In$_{16}$Fe$_{3}$Y$_{4}$ (space group #123); r²SCAN; magnetic moment 0.0 μB/atom
Pu$_{2}$MgBa$_{3}$O$_{9}$ (space group #164); r²SCAN; magnetic moment 0.0 μB/atom
PaCdF$_{6}$ (space group #225); r²SCAN; magnetic moment 0.1 μB/atom
NpU$_{2}$Rb$_{3}$O$_{9}$ (space group #164); r²SCAN; magnetic moment 0.0 μB/atom
FeTeSe (space group #31); r²SCAN; magnetic moment 0.0 μB/atom
InCa$_{3}$ (space group #194); r²SCAN; magnetic moment 0.2 μB/atom
TiFe6Al (space group P4/mmm); r²SCAN; magnetic moment 1.6 μB/atom
Y3Al (space group Immm); r²SCAN; magnetic moment 0.0 μB/atom
SnZnNiCo (space group #216); r²SCAN; magnetic moment 0.4 μB/atom
MoCrAs4 (space group Cm); r²SCAN; magnetic moment 0.0 μB/atom
WPaLi2O6 (space group #2); r²SCAN; magnetic moment 0.1 μB/atom
CoPa$_{2}$C$_{2}$ (space group #139); r²SCAN; magnetic moment 0.0 μB/atom
VIn$_{2}$TlCl$_{6}$ (space group #14); r²SCAN+U+rVV10; magnetic moment 0.0 μB/atom
Np$_{2}$InCl$_{8}$ (space group #12); r²SCAN+rVV10; magnetic moment 0.6 μB/atom
C$_{4}$H$_{8}$CuN$_{2}$O$_{6}$ (space group #14); r²SCAN+rVV10; magnetic moment 0.0 μB/atom
Tl3Cr2PuTe6 (space group C2/m); r²SCAN+rVV10; magnetic moment 0.9 μB/atom
Nb$_{3}$FeBi$_{6}$O$_{18}$ (space group #1); r²SCAN+U; magnetic moment 0.0 μB/atom
RhFe$_{3}$As$_{8}$ (space group #10); r²SCAN; magnetic moment 0.0 μB/atom
AmKSe$_{2}$ (space group #166); r²SCAN+rVV10; magnetic moment 1.5 μB/atom
InHfAu$_{2}$ (space group #123); r²SCAN; magnetic moment 0.0 μB/atom
Sn$_{3}$RhV$_{12}$ (space group #47); r²SCAN; magnetic moment 0.0 μB/atom
RbK3U2Te6 (space group C2/m, #12); r²SCAN+rVV10; magnetic moment 0.3 μB/atom
MnCeCsSe$_{3}$ (space group #63); r²SCAN+rVV10; magnetic moment 0.0 μB/atom
TiNpLi$_{2}$S$_{4}$ (space group #10); r²SCAN; magnetic moment 0.0 μB/atom